crystal  space group  case  functional  remark  result
VTl2F4  I4/mmm  +1.6% biaxial strain in the (001) plane  DFT-PBEsol  without LO-TO splitting  highest zone-center phonon frequency 421 cm⁻¹
Ti3Cu  Pm-3n  -  DFT-r2SCAN  -  bulk modulus 130 GPa
orthorhombic OsAu5 intermetallic  Cmmm, orthorhombic  -  DFT-PBEsol  -  lowest optical phonon at the zone centre (negative if imaginary) 76.78 cm⁻¹
rhombohedral Na2Li2CaP2 (sodium lithium calcium phosphide)  R-3m, rhombohedral  uniaxial [1-100] strain of -2.4%, laterally clamped  RS-DDH  -  computed band gap 1.98 eV
trigonal Nb6CN5  P-31m, trigonal  -  DFT-r2SCAN  -  formation energy -1.21 eV per atom
rhombohedral AuCN  R3m, rhombohedral  -  TASK  -  computed smallest direct gap 4.699 eV
tetragonal BaAu3Si (barium gold silicide)  I4mm, tetragonal  -  PET-MAD-S 1.6 (machine-learned potential)  -  bulk modulus 75 GPa
TiMo2AlC2 MAX phase  -  -  DFT-PBEsol  -  elastic constant C33 391.4 GPa; elastic constant C44 163.4 GPa; Poisson's ratio (Hill average) 0.248; longitudinal speed of sound in a polycrystal 7.905 km/s; transverse speed of sound in a polycrystal 4.574 km/s; elastic Debye temperature 662.5 K